Computed values

crystal	system	method	remark	⁶⁷Zn Fermi contact parameter a [MHz]	Zn-67 anisotropic HFCC A_dip (A∥ = A_iso + 2A_dip) [MHz]
ZnO	pair made of a fluorine substitutional on oxygen and a vacant zinc site, charge +1, spin 1, about Cs symmetry, nucleus: Zn with 4 O at 1.94 to 2.01 Å, 2.01 Å from the atom with the most spin, mean of 2 alike, the lower in isotropic coupling's size of 2 such	DD-PBE0 on HSE06 geometries	the isotropic part lacks core polarization	-9.49	1.20